Simulation summary

formula  case  theory  remark  result
the gas-phase dissociative ionization e⁻ + c-C3H6 → C3H5 (SMILES [CH]1CC1) + H⁺ + 2 e⁻  parent molecule: cyclopropane  B2GP-PLYP-D3(BJ)//ωB97X-D3(BJ)  this method's mean absolute error is over its lab check's limit  thermodynamic threshold energy at 0 K 18.11 eV
hydroxylated wurtzite ZnO(0001) bearing 5.6 μ-OH per nm², after Br replaced 3.7 OH per nm²  1.08 nm² surface cell  r2SCAN+rVV10  from a provisional projection; the polar slab has an unscreened field  pre-modification mean ICOHP of the back bonds to O that survive, at surface Zn that becomes bonded to 1 added Br -1.98 eV; final-state average ICOHP of the unbroken back bonds to O of surface Zn atoms having 1 added Br neighbors -1.96 eV
gaseous MoO2Cl(OH)  name: chloro(hydroxo)dioxomolybdenum  PBE0-D3(BJ)//ωB97X-D3(BJ)  not checked against measurements  vertical IP 11.55 eV; adiabatic ionization energy (AIE) 11.11 eV; VEA 1.09 eV; adiabatic electron affinity EA_ad 2.07 eV; anion vertical electron detachment energy (VEDE) 2.94 eV
wurtzite AlN with 8.33% Mg and 8.33% Hf on the cation sublattice  (0001) thin film under -1% biaxial strain, one quasirandom Al40Mg4Hf4N48 supercell  r2SCAN+rVV10  not checked against measurements  a 3.139 Å; c-axis lattice constant 5.036 Å
p(2×2)-O/Ir(111) (0.25 ML, fcc hollow)  F atom (bonded to Ir of the surface; one of 2 alike) of reacted F2 (split into 2 × F (on Ir)), coverage 0.98 × 10¹⁴ cm⁻²  PBEsol ΔSCF on r2SCAN+rVV10 geometries  its lab check passed, but had no case like this; other products may be lower  BE(F 1s) relative to the Fermi edge with single-line experimental calibration 682.00 eV
gas-phase dissociative electron attachment e⁻ + CuEt → Cu + C2H5⁻  -  B2GP-PLYP-D3(BJ)//ωB97X-D3(BJ)  not checked against measurements  thermodynamic threshold energy at 0 K 2.53 eV
V_O–2F complex near the interface of a-HfO2 on a-InGa3Zn2O8  within non-crystalline HfO2, 5.8 Å from interface no. 1  HISS  one site in one model; shallow levels aren't counted  q for E_VBM ≤ EF ≤ E_CBM in a-InGa3Zn2O8 0.00 e
clean cobalt (0001) surface  reaction HfCl4 → HfCl3* + Cl* at a full inhibitor layer of ethanol (bound by EtOH → C2H5O* + ½ H2; 5.4 per nm²), 1.47 nm² supercell  optB88-vdW//r2SCAN+rVV10  not checked against measurements; the inhibitors move aside, over an unknown barrier  reaction energy to the adsorbed products, relative to the separated reactants -0.59 eV
amorphous InGaZnO4 cooled from the melt at 270 K/ps  Ga atom (bonded to 5 O; 3.21 Å from the defect) at an O vacancy holding two H (charge +2; as one H on metal and a hydroxyl; the missing O was bonded to 1 In, 1 Ga and 2 Zn; nearest metals Ga at 1.8 Å, In at 2.1 Å, Zn at 2.4 Å, Zn at 2.5 Å and In at 3.5 Å)  r2SCAN  such values missed their lab check; a learned potential made the glass  gallium-71 quadrupolar coupling C_Q 21.6 MHz; EFG asymmetry parameter η 0.65
amorphous In-Ga-Zn oxide (In:Ga:Zn = 1:3:6)  O atom (neighbours Ga at 1.91 Å (which has 3 O), Ga at 1.94 Å (4 O), Zn at 2.02 Å (4 O), Zn at 2.04 Å (5 O); 2.7 Å from the defect) at interstitial H (charge -1; as H on metal; nearest metals Ga at 1.6 Å, In at 2.4 Å, Zn at 2.9 Å, Ga at 2.9 Å and Ga at 3.0 Å)  LAK ΔSCF on r2SCAN geometries  not checked against measurements; a learned potential made the glass; usually not the lowest form at this charge; without the cell's charged background, about 0.2 eV higher per unit of positive charge  O 1s XPS binding energy shift vs. the mean over O atoms in the defect-free film 0.79 eV
wurtzite AlN with Mg on 25% of the cation sites and Ti on 25% of the cation sites  stress-free, one quasi-random Al24Mg12Ti12N48 cell, uniform polarization reversal through the layered hexagonal structure  r2SCAN+rVV10  not checked against measurements  energy offset of the reversed-polarization state from the starting state, without dopant migration 9.8 meV per formula unit; half the switched polarization along c 115.0 μC/cm2
gaseous 1-C4F8⁻  doublet, anion of: octafluoro-1-butene  ωB97X-D3(BJ)  -  zero-point energy EZP 1.168 eV
gas-phase dissociative electron attachment e⁻ + GaMe(SH) → Ga(SH)⁻ + CH3  -  ωB97M-V//ωB97X-D3(BJ)  not checked against measurements  thermodynamic threshold energy at 0 K 0.88 eV
one Pb atom on free-standing pristine monolayer 1T-SnS2  -  r2SCAN+rVV10  this method missed its lab check; may not be converged  E_bind at the most favourable binding site, free-atom reference, positive when bound 2.23 eV; adsorption energy at the most stable site relative to bulk Pb, negative if more stable than the bulk 0.87 eV
free-standing (100) slab of tetragonal (P42/nmc) Hf0.5Zr0.5O2 with 8 cation layers  indexed with a = 3.6 Å, b = 3.6 Å, c = 5.2 Å, alternating Hf/Zr planes, (2×1) surface cell, unpassivated  r2SCAN+rVV10  not checked against measurements; it may have no barrier to the lower form; only metastable; the k-mesh can miss a band edge  ionisation energy on the higher-vacuum-level side 7.04 eV; lower of the two faces' vacuum levels minus the valence band edge energy 5.54 eV; electron affinity of the surface with the higher vacuum level 4.10 eV; electron affinity (E_vac − EC), lower-E_vac surface 2.60 eV; calculated band gap (counting any surface states) 2.94 eV
elementary step Al(CH3)3F* + * → Al(CH3)3* + F* on Mo(111)  -  harmonic transition-state theory on rev-vdW-DF2  this method missed its lab check on barriers; the saddle is mainly another motion than the bond's breaking  log10 k_fwd (s⁻¹) at 200 °C 10.6; log10 k_fwd (s⁻¹) at 300 °C 10.9; log10 k_fwd (s⁻¹) at 400 °C 11.1; lg(k_rev/s⁻¹) at 300 °C, site-normalised, unit coverages 1.0